compound; space group; system; functional; remark; result; measured
Sc-Ir-Ga compound Sc3IrGa3; C2/m, monoclinic; neutral missing gallium atom (next to 1 Ga, 1 Ir and 7 Sc), 42-atom cell, from the pure elements; r2SCAN+D3(BJ)-ATM+SOC; doubtful: it includes the strain energy of another functional's geometry; defect formation energy 1.70 eV; -
La2Ni2GeSi; P-6m2; (11-20) surface, 8.1 Å film; BEEF-vdW; -; density of electronic states g(E) within roughly 0.2 eV on either side of the Fermi level 1.141 states/eV per atom; -
Fe-Co-Ni compound FeCoNi3; I4mm, tetragonal; (1 1 0)-oriented surface, 6.9 Å film; r²SCAN; -; electron work function 4.61 eV; -
IrCu; P4/nmm; (110) surface, 7.7 Å film; GGA-PBEsol; -; surface energy σ 2.81 J m⁻²; -
tin hafnium fluoride (Sn2HfF8); -; nanosheet; r²SCAN; -; electron affinity (EA) 1.46 eV; -
dinickel silicide (Ni2Si); P4/nmm, tetragonal; (1 0 0)-oriented surface, 5.1 Å film; r²SCAN; -; electron work function 4.71 eV; Ni2Si (Pnma): work function = 4.79 eV (polycrystal)
Ta-W-Mo compound TaW2Mo; F-43m, cubic; (1 1 0)-oriented surface, 9.0 Å film; PET-OMat-S (machine-learned potential); -; surface energy σ 2.98 J m⁻²; -
PdTeI; P42/mmc; Se substituting for Te, 1 in 8; GGA-PBEsol; doubtful; density of electronic states g(E) within roughly 0.4 eV on either side of the Fermi level 0.483 states/eV per atom; -
titanium silicide (Ti3Si); Pm-3n, cubic; niobium at the titanium position, 1 in 24; HSE; doubtful: the cells may differ in a second way, such as a distortion that only some of them made, so their differences needn't come from the stated change; density of electronic states g(E) within roughly 0.4 eV on either side of the Fermi level 0.955 states/eV per atom; -
Au3SbBi2; -; (100) film, about 14 Å thick ({11-20} on the underlying hexagonal axes), with Sn for the outermost Bi; r²SCAN; -; electron work function 4.29 eV; -
ZrRh5Al4; P4/mmm; -; GGA-PBEsol; without LO-TO splitting; maximum zone-center phonon frequency (no LO-TO splitting) 405 cm^-1; -
Zr-Co-Bi compound Zr3CoBi; P21/m, monoclinic; (1 0 0)-oriented surface, 13.5 Å film; r²SCAN; -; surface energy σ 1.09 J m⁻²; -
CdZn3S3Te; P3m1, trigonal; indium at the cadmium position (next to 1 S and 3 Te), 1 in 6; r²SCAN; -; substitution energy E_sub 0.99 eV; -
In6Ga2Te6SeS; P1, triclinic; -; LDA; -; atomic volume 26.2 Å³ per atom; -
Y4Rh3Pd; P4/mmm; Pt substituting for Rh (site 3 of 3), 1 in 12; GGA-PBEsol; -; density of electronic states g(E) within roughly 0.4 eV on either side of the Fermi level 0.526 states/eV per atom; -
Bi6O3GeS5; Cm, monoclinic; far pair; r2SCANh; doubtful: the moment doesn't fit the electron count, so bands are partly filled on this k-mesh; "net spin magnetic moment per cell 1 Bohr magnetons; largest single-site spin moment (m_max) 0.345 Bohr magnetons"; -
Cs4CdNi3F12; R-3m; neutral Cs vacancy (site 1 of 2), 40-atom cell; r²SCAN; -; "mean radial displacement of the defect's first coordination shell (positive outward) 0.015 angstrom; largest displacement of a host atom 0.230 angstrom"; -
francium potassium niobium oxide (FrK2NbO4); I-42m, tetragonal; (1 0 0)-oriented surface, 9.7 Å film; HISS; doubtful: it includes the strain energy of another functional's geometry; surface energy σ 0.37 J m⁻²; -
gallium aluminum antimonide (GaAl3Sb4); Cc, monoclinic; magnesium at the aluminum position (site 1 of 3), 1 in 12; BLYP; doubtful: it includes the strain energy of another functional's geometry; substitution energy E_sub 0.33 eV; -
Ba-Ca-Pb compound BaCaPb; P4/nmm, tetragonal; (1 0 1)-oriented surface, 13.3 Å film; TASK; -; ionization energy 3.52 eV; -
laitakarite (Bi4Se3); -; cadmium at the bismuth position (3-fold site), 1 in 16; vdW-DF-cx; doubtful: it includes the strain energy of another functional's geometry; substitution energy E_sub 1.01 eV; -
LN-type zinc metastannate; -; -; HSE; -; "calculated largest gap near EF 3.087 eV; calculated HOMO-LUMO energy gap ΔEHL 3.087 eV"; band gap = 3.4 eV
titanium silicide (Ti2Si); P-62m, hexagonal; -; MACE-MPA-0 (machine-learned potential); -; atomic volume 15.6 Å³ per atom; -
PbZrO3; Pbam; -; DD-RSH-CAM; -; "calculated largest gap near EF 4.383 eV; calculated HOMO-LUMO energy gap ΔEHL 4.383 eV"; -
Sc-Zr-Zn compound ScZr2Zn5; I4/mmm, tetragonal; (1 0 0)-oriented surface, 8.9 Å film; LDA; -; calculated energy gap 0.00 eV; -
palladium thallium fluoride (PdTl2F6); Fm-3m, cubic; (1 1 0)-oriented surface, 9.0 Å film; HSE03; -; electron affinity (EA) 4.83 eV; -
lead titanium niobium oxide (Pb2TiNbO6); Fm-3m, cubic; indium at the lead position, 1 in 8; GGA-PBEsol; -; substitution energy E_sub -0.05 eV; -
protactinium phosphide (Pa3P4); I-43d, cubic; neutral missing phosphorus atom, 28-atom cell; r²SCAN; -; "mean radial displacement of the defect's first coordination shell (positive outward) 0.015 angstrom; largest displacement of a host atom 0.183 angstrom"; -
Ca4MnCoTa2O12; P-1; -; SevenNet-0 (machine-learned potential); -; Debye characteristic temperature from elastic data 423.1 K; -
L12 NbRu3; -; (3 1 1)-oriented surface, 4.6 Å film; PET-MAD-S 1.6 (machine-learned potential); -; surface energy σ 2.71 J m⁻²; -
yttrium scandium telluride (Y2ScTe2); P4/mbm, tetragonal; -; HSE; -; density of electronic states g(E) within roughly 0.2 eV on either side of the Fermi level 0.576 states/eV per atom; -
Fe-Pt compound FePt8; I4/mmm, tetragonal; (1 0 0)-oriented surface, 8.3 Å film; GGA-PBEsol; -; electron work function 5.38 eV; -